Within r2SCAN ΔSCF on r2SCAN+rVV10 geometries, an Al atom (bonded to 3 Cl, and to O of the surface) of intact adsorbed AlCl3 on a-SiO2 with OH coverage of 4.1 nm⁻² (surface coverage 0.69 nm⁻²) (remark: not checked against measurements; one small patch, and a learned potential made the glass; the surface is metastable, as it has a lower form) is found to have a ΔEB(Al 2p3/2) relative to Al bound to 3 Cl in AlCl3(g) of -1.51 eV, an initial-state contribution to the Al 2p3/2 core-level shift relative to Al bonded to 3 Cl in gas-phase AlCl3 of -0.82 eV and a final-state contribution to the Al 2p3/2 core-level shift relative to Al bonded to 3 Cl in gas-phase AlCl3 of -0.69 eV. A Zn atom (bonded to 4 O; to 5 O without the defect; 3.66 Å from the defect) at interstitial H (charge +1; as a hydroxyl; nearest metals Zn at 2.2 Å, Zn at 2.5 Å, In at 2.6 Å, In at 2.7 Å and Ga at 2.9 Å) in amorphous mixed oxide of indium, gallium and zinc in the atomic proportions 5:1:6 was studied in r²SCAN (remark: not checked against measurements; a learned potential made the glass; without the cell's charged background, about 0.2 eV higher per unit of positive charge; with the core hole its sign may differ), where its Zn 1s BE shift (initial state only) vs. mean Zn BE of the defect-free film equals 0.03 eV and its initial-state ΔBE(Zn 1s) vs. the same atom without the defect equals 0.22 eV. beryllium-doped wurtzite ZnO (25% of cation sites) ((0001) thin film under 0% biaxial strain, one quasirandom Zn36Be12O48 supercell) was studied in GGA-PBEsol (remark: not checked against measurements), where its c-axis longitudinal acoustic velocity with piezoelectric stiffening equals 6.89 km/s. the gas-phase reaction [Lu(NEt2)3]2 → 2 Lu(NEt2)3 was studied in r2SCAN-D4//PBE0-D3(BJ) (remark: not checked against measurements), where its enthalpy of dissociation at 298 K equals 228.3 kJ mol⁻¹. hydrogen interstitial in melt-quenched amorphous InGaZnO4 (270 K/ps) was studied in HSE06 (relaxed in HSE06) (remark: a learned potential made the glass; not checked against measurements; the RPA puts such levels lower in energy; some of its traps are shallow in r2SCAN, and may ionise in a larger cell), where its σ over samples of E(+1/-1), each charge state at its most stable site equals 0.24 eV. The complex formed by a B-on-Ge substitution and the Si vacancy (BGe–VSi) in zinc-blende Si0.5Ge0.5 (space group F-43m, #216) (alloy with ordered site occupancy, spin-only moment 2 μ_B at charge state -1, 1 μ_B at charge state -2) was studied in HISS (remark: the spin is unsure; the pair isn't bound at some charges; such values missed their lab check), where its energy released on relaxing charge state -1 from the equilibrium geometry of charge state -2 to its own equals 0.19 eV, its Huang–Rhys factor in charge state -1, starting from the geometry of charge state -2 equals 13, its effective phonon energy ħΩ in charge state -1, along the -1/-2 configuration coordinate equals 15 meV, its energy released on relaxing charge state -2 from the equilibrium geometry of charge state -1 to its own equals 0.17 eV, its Huang–Rhys factor in charge state -2, starting from the geometry of charge state -1 equals 12 and its effective phonon energy ħΩ in charge state -2, along the -1/-2 configuration coordinate equals 14 meV. Within HSE06 on r2SCAN geometries, P-substituted 4H-SiC (P63mc, dopant concentration 7.6×10²⁰ cm⁻³, 1.56% of Si positions) (neutral dopants periodically arranged on quasi-cubic sites (4 C neighbors, symmetry 3m), undoped lattice constants from r2SCAN, SOC omitted) (remark: not checked against measurements; another form is close in energy, and other methods may prefer it) is found to have a shift of the lowest split CBM level upon doping of -0.088 eV, a CB-edge spectral weight in the lowest split level of 33 %, a doping-induced shift of the second-lowest level of the split conduction band edge of -0.039 eV and a spectral weight of the second-lowest CBM-derived level of 64 %. An O atom (bonded to 2 Ga and 2 Zn; 2.89 Å from the defect) at interstitial H (charge -1; as H on metal; nearest metals Ga at 1.6 Å, Zn at 1.8 Å, Zn at 2.8 Å, Ga at 2.9 Å and Ga at 2.9 Å) in amorphous oxide of Ga and Zn in the atomic ratio 1:2 was studied in LAK on r2SCAN geometries (remark: such values missed their lab check; a learned potential made the glass; usually not the lowest form at this charge), where its electric quadrupole coupling constant C_Q of the O-17 nucleus equals 3.16 MHz. rutile TiO2 with 1 Ti replaced by Mg and 1 oxygen vacancy in a supercell of 8 formula units (lowest-energy configuration found, (101) film epitaxially strained to MoO2, space group P1, ideal rutile axes, single domain at 0 K and constant strain) was studied in LDA (remark: the same calculation in r2SCAN+rVV10 missed its lab check; for one orientation of the dopants; the cell is polar, so this may be a frozen ferroelectric's response; undoped rutile TiO2 comes out much too soft), where its relative permittivity normal to the film between −1 and +1 MV/cm equals 92.3, its out-of-plane induced polarization at 1 MV/cm (stiffer sense) equals 7.83 μC/cm2 and its out-of-plane Wst at 1 MV/cm (stiffer field polarity) equals 3.71 J/cm³. The reaction [C6H6N]* + Mo(MeCp)(CO)2(NO) → [C6H6N]Mo(MeCp)(CO)(NO)* + CO (Mo(MeCp)(CO)2(NO) = dicarbonyl(methylcyclopentadienyl)(nitrosyl)molybdenum) at a full inhibitor layer of aniline (bound by aniline + OH* → C6H6N* + H2O; 4.5 per nm²) on amorphous Al2O3 with 7.2×10¹⁴ OH/cm² (1.11 nm² surface unit cell, gas-phase pressure of 10 Pa) was studied in transition-state theory on HSE06-D3(BJ)//r2SCAN+rVV10 (remark: not checked against measurements; from a constrained structure, not a true saddle; one patch of a glass that a learned potential made; the final products' energy is unknown; the slab has a lower form; with estimated vibrations), where its log₁₀ of the net reaction rate per surface site (s⁻¹) at 150 °C, side reactions ignored equals -54.5, its log₁₀ of the net reaction rate per surface site (s⁻¹) at 250 °C, side reactions ignored equals -44.6 and its log₁₀ of the net reaction rate per surface site (s⁻¹) at 350 °C, side reactions ignored equals -37.8. the aqueous oxidation of the Si-Si bond of SiH(OSiH3)(SiH3)-SiH3 (a cluster model of silicon's native oxide) by peracetic acid (microsolvated by 3 additional H2O, c(etchant) = 1 mol/L, oxidation in multiple steps) was studied in ωB97M-V/SMD//B3LYP-D4 (remark: this method missed its lab check), where its ΔEel(separated reactants → reactant complex) equals -36.5 kJ mol⁻¹, its electronic energy of TS1 (Si–O bond formation and 2 H transfers) relative to the separated reactants equals 7.9 kJ mol⁻¹, its relative electronic energy of the adduct intermediate (separated reactants set to zero) equals 3.5 kJ mol⁻¹, its electronic energy of the second transition state relative to the separated reactants (Si-O forms, Si-Si breaks and O-O breaks) equals 28.2 kJ/mol and its electronic energy ΔE of the product complex referenced to the free reactants equals -573.7 kJ mol⁻¹. The complex formed by the O vacancy and the O vacancy (VO–VO) in hexagonal La2O3 (charge -2, spin 1, on the O site with 6 La at a mean 2.73 Å and the O site with 4 La at a mean 2.39 Å, about Cs symmetry, nucleus: La with 6 O at 2.35 to 2.77 Å, 3.74 Å from the atom with the most spin) was studied in HSE (remark: hardly checked against measurements for such a metal; the orbital term is left out, and may be large; the isotropic part lacks core polarization), where its smallest-magnitude principal value of the HFC tensor A(¹³⁹La) equals 51.5 MHz, its intermediate-magnitude principal value of the HFC tensor A(¹³⁹La) equals 52.8 MHz and its largest-magnitude principal value of the HFC tensor A(¹³⁹La) equals 75.5 MHz. Within r2SCAN-D4//ωB97X-D3(BJ), the gas-phase dissociative ionization e⁻ + GeH2(tBu) → GeH(tBu)⁺ + H + 2 e⁻ (remark: not checked against measurements) is found to have a thermodynamic threshold (T = 0 K) of 10.15 eV. SiCl4/Mo3Si(110) (Si-terminated) was studied in rev-vdW-DF2 (remark: this method missed its lab check), where its energy of adsorption (negative = exothermic) equals -0.43 eV and its formation energy referenced to gas-phase HCl, SiH4 and H2 equals -3.59 eV. Within RPBE//r2SCAN+rVV10, the reaction N-H* + SiH2Cl2 → N-SiH2Cl* + HCl (first ligand exchange) on (0001) surface of β-Si3N4 covered by 6.0 NH2 and 6.0 NH per nm² (surface cell area 1.50 nm²) (remark: not checked against measurements) is found to have a precursor-state adsorption energy before reaction (negative = bound) of 0.47 eV, an overall reaction energy, from separated reactants to separated products of 0.42 eV, an E(separated products, best site found) − E(separated reactants) of 0.36 eV, an energy of the adsorbed products relative to the separated reactants, before desorption of 0.48 eV and an energy required to desorb the gaseous product of -0.05 eV. TaCl3 adsorbed on the N-terminated (10-11) surface of ε-TaN was studied in detailed balance with unit sticking on r2SCAN+rVV10//rev-vdW-DF2 (remark: the same calculation in rev-vdW-DF2 missed its lab check on binding energies), where its desorption rate constant at 200 °C, log10(k/s⁻¹) equals -44.3, its desorption rate constant at 300 °C, log10(k/s⁻¹) equals -33.6 and its desorption rate constant at 400 °C, log10(k/s⁻¹) equals -26.1. a regular C-C bond with added H near the interface of SiO2 on the polar faces of 4H-SiC (model 4) (1.1 Å into the 4H-SiC from interface 1, the Si face, (0001), of 4H-SiC against SiO2) was studied in HSE (remark: one site in one model; shallow levels aren't counted; the passivant doesn't stay bonded at the defect; the defect moves or rebonds away from this site), where its favored charge state with the Fermi energy at the 4H-SiC VBM equals 1 e and its stable charge state at the CBM of 4H-SiC equals -1 e. The rhenium vacancy at the (0001) I2 stacking fault in Re (space group P6_3/mmc, #194) was studied in r²SCAN, where its defect relaxation volume away from the fault, in the bulk-like region equals -4.6 Å3. Within r2SCAN on r2SCAN+rVV10 geometries, a C atom (bonded to H, 2 C and Hf; one of 5 alike) of intact adsorbed HfCp(NMe2)3 on pristine iridium (111) substrate (surface coverage 0.98 nm⁻²) (remark: the hole is probably overscreened in this small cell; a charge-transfer final state, so the main line may lie higher) is found to have a net Bader charge of the core-ionized carbon atom, core-hole charge included of -1.29 e and a Bader electrons gained by the adsorbate upon core-hole creation (overestimates the charge transfer) of 0.76. Within r²SCAN, Pca2₁ Hf0.5Zr0.5O2 with 6.25% V on cation sites and 3.12% N on anion sites (stress-free, one SQS (Hf15Zr15V2O62N2), homogeneous switching, polar layers become spacers and spacers become polar) (remark: the same calculation in r2SCAN+rVV10 missed its lab check; another path to the same state is lower; real films switch at far lower fields) is found to have a forward intrinsic coercive field (maximum-slope estimate from the switching path) of 9.8 MV/cm and an intrinsic coercive field from max. dE/dP along the path, backward switching of 7.5 MV/cm. A Ge-on-B substitution (GeB) in zinc-blende BN was studied in r²SCAN, where its closest germanium–nitrogen distance, charge state +1 equals 1.76 Å and its off-center displacement of Ge (charge state +1) equals 0.00 Å. F in an interstitial position (F_i) in rutile GeO2 (in the lowest-energy configuration along its migration path) was studied in r²SCAN (remark: a rival form or path lies close; not checked against measurements), where its lowest principal value of the elastic dipole tensor for q = +1, EF = E_VBM (positive = expansive) equals 11.3 eV, its intermediate principal value of the elastic dipole tensor (positive = expansive) for charge state +1, Fermi level at the VBM equals 15.6 eV and its largest principal elastic dipole component, q = +1, Fermi level referenced to and set at the VBM (positive sign for lattice dilation) equals 24.8 eV. dissociative electron attachment to gas-phase Co(PF3)3 producing Co(PF3)2⁻ and PF3 was studied in B2GP-PLYP-D3(BJ)//ωB97X-D3(BJ) (remark: not checked against measurements; the double hybrid and the other functionals disagree; spin-contaminated; a ground state's spin is unsure), where its thermodynamic threshold (T = 0 K) equals 1.10 eV. CoCl adsorbed on the Co/Si termination of CoSi2(110) was studied in RPBE//rev-vdW-DF2 (remark: the same calculation in rev-vdW-DF2 missed its lab check), where its formation energy with Co(s), HCl(g) and H2(g) as reference states equals -1.41 eV.